triclinic strontium aluminum gallium sulfide (Sr2Al7GaS14) (space group P1)
functional: r2SCAN+rVV10
remark: doubtful
electron effective mass: 1.96 m₀